{"compound": "CFKMnO3", "space_group": "P-6c2, No. 188", "system": "neutral point defect V_{O}, periodic cell with 42 atoms", "method": "PBEsol+DMFT", "remark": "not the ground state", "long-time d-shell moment in the paramagnet (maximum over sites) [μ_B]": 4.880, "maximum equal-time d-shell moment [μ_B]": 4.892}
{"compound": "Co3La3Sb", "space_group": "P63/m, No. 176", "method": "PBEsol+DMFT", "long-time d-shell moment in the paramagnet (maximum over sites) [μ_B]": 0.582, "maximum equal-time d-shell moment [μ_B]": 1.543}